First-principles data

Formula & Symmetry & Theory & Energy of formation [eV/atom] \\
\hline
Li2Rh2US6 & C2/m & r2SCAN & -1.20 \\
Y$_{2}$CoRh & P4/mmm & r2SCAN & -0.50 \\
Y2Ni3Sn5 & Cmc21 & r2SCAN & -0.48 \\
Ag$_{2}$CuCdCl$_{6}$ & P1 & r2SCAN & -0.85 \\
TlAgBiCl$_{6}$ & C2 & r²SCAN+rVV10 & -0.99 \\
C16H13BrO2 & P21 & r²SCAN+rVV10 & -0.11 \\
AgCl$_{2}$ (silver(II) chloride) & C2/m & r²SCAN+rVV10 & -0.57 \\
C$_{11}$H$_{12}$O$_{6}$ & P$\bar{1}$ & r²SCAN+rVV10 & -0.45 \\
La$_{6}$As$_{2}$Se$_{3}$S & C2/m & r²SCAN+rVV10 & -2.19 \\
Nb$_{6}$VPd & I4/mmm & r2SCAN & -0.04 \\
Cs$_{3}$Tl$_{2}$NpSe$_{6}$ & C2/m & r²SCAN+rVV10 & -1.07 \\
Ba8AgSn2 & C2/m & r2SCAN & -0.43 \\